First-principles data

[r²SCAN] Ge₄Hf₄ScTa in P4/m: d ln μ/d ln V of the magnetic moment μ = 0.09, modulus of hydrostatic compression = 142 GPa
[r²SCAN] Co₅PtSc₆ in Cmmm: d ln μ/d ln V of the magnetic moment μ = 1.80, modulus of hydrostatic compression = 108 GPa
[r²SCAN] TiNi6Cu in P4/mmm: d ln μ/d ln V of the magnetic moment μ = 1.73, modulus of hydrostatic compression = 207 GPa
[r²SCAN] C₂TeZr₄ in R3̄m: d ln μ/d ln V of the magnetic moment μ = -0.56, modulus of hydrostatic compression = 134 GPa
[r²SCAN] CoFe₆Ge in R3̄m: d ln μ/d ln V of the magnetic moment μ = 0.61, modulus of hydrostatic compression = 170 GPa
[r2SCAN+rVV10] BaSr3Ir2 in C2/m: d ln μ/d ln V of the magnetic moment μ = -0.88, modulus of hydrostatic compression = 21.1 GPa
[r2SCAN+U] CoO₃Sr in Cmc2₁: d ln μ/d ln V of the magnetic moment μ = 0.35, modulus of hydrostatic compression = 127 GPa
[r²SCAN] CGe₂Mn₆N in P4̄m2: d ln μ/d ln V of the magnetic moment μ = 0.80, modulus of hydrostatic compression = 104 GPa
[r²SCAN] Fe₂Ni₅Zr₂ in C2/m: d ln μ/d ln V of the magnetic moment μ = 1.09, modulus of hydrostatic compression = 174 GPa
[r²SCAN] Nb2WMn in P4/mmm: d ln μ/d ln V of the magnetic moment μ = 2.69, modulus of hydrostatic compression = 158 GPa
[r²SCAN] Sc10Sn3Te3 in P-62m: d ln μ/d ln V of the magnetic moment μ = 2.09, modulus of hydrostatic compression = 72.9 GPa
[r²SCAN] Se₂Te₂V₃ in C2/m: d ln μ/d ln V of the magnetic moment μ = 0.51, modulus of hydrostatic compression = 58.0 GPa
[r²SCAN] MoRu₂V₃ in P4/mmm: d ln μ/d ln V of the magnetic moment μ = 6.82, modulus of hydrostatic compression = 253 GPa
[r²SCAN] Ni6SnGe in P4/mmm: d ln μ/d ln V of the magnetic moment μ = 4.04, modulus of hydrostatic compression = 199 GPa
[r²SCAN] Ba₂CaSr in F4̄3m: d ln μ/d ln V of the magnetic moment μ = 0.43, modulus of hydrostatic compression = 11.1 GPa
[r²SCAN] IrRuV₂ in P2₁/m: d ln μ/d ln V of the magnetic moment μ = 8.67, modulus of hydrostatic compression = 266 GPa
[r²SCAN] TiZn₄Zr₃ in P4/mmm: d ln μ/d ln V of the magnetic moment μ = 15.8, modulus of hydrostatic compression = 113 GPa
[r²SCAN] Pt₉RhSc₂ in P4/mmm: d ln μ/d ln V of the magnetic moment μ = 2.55, modulus of hydrostatic compression = 229 GPa
[r²SCAN] Al₄Ca₉ in I4/m: d ln μ/d ln V of the magnetic moment μ = 0.88, modulus of hydrostatic compression = 28.7 GPa
[r²SCAN] Ga₃PdY₄ in Pmm2: d ln μ/d ln V of the magnetic moment μ = -3.03, modulus of hydrostatic compression = 73.2 GPa
[r2SCAN+U] FeGeIrO6 in P-31c: d ln μ/d ln V of the magnetic moment μ = 0.21, modulus of hydrostatic compression = 193 GPa
[r2SCAN+U] MnO₈V₃ in Cm: d ln μ/d ln V of the magnetic moment μ = 0.07, modulus of hydrostatic compression = 143 GPa
[r²SCAN] Fe₃Ni₁₃ in P6̄m2: d ln μ/d ln V of the magnetic moment μ = 0.52, modulus of hydrostatic compression = 212 GPa
[r²SCAN] Cr₂FeN in Cmcm: d ln μ/d ln V of the magnetic moment μ = 1.39, modulus of hydrostatic compression = 136 GPa
[r²SCAN] Ca₂Ga₃MnPt₄ in P4̄m2: d ln μ/d ln V of the magnetic moment μ = 0.30, modulus of hydrostatic compression = 114 GPa
[r²SCAN] CuMg₃Rh₄ in Pmmm: d ln μ/d ln V of the magnetic moment μ = 8.12, modulus of hydrostatic compression = 142 GPa
[r2SCAN+U] FeLa₂MnO₆ in P1̄: d ln μ/d ln V of the magnetic moment μ = 0.18, modulus of hydrostatic compression = 168 GPa
[r²SCAN] CrMnNi₆ in P4/mmm: d ln μ/d ln V of the magnetic moment μ = 1.09, modulus of hydrostatic compression = 193 GPa
[r2SCAN+rVV10] Se₄TeV in C2/m: d ln μ/d ln V of the magnetic moment μ = 0.23, modulus of hydrostatic compression = 27.2 GPa
[r²SCAN] Co6InAs4 in P-6m2: d ln μ/d ln V of the magnetic moment μ = 4.22, modulus of hydrostatic compression = 145 GPa
[r²SCAN] GaTi₂ in P6₃/mmc: d ln μ/d ln V of the magnetic moment μ = 3.34, modulus of hydrostatic compression = 118 GPa
[r²SCAN] PdPt₆Rh in P4/mmm: d ln μ/d ln V of the magnetic moment μ = 3.17, modulus of hydrostatic compression = 250 GPa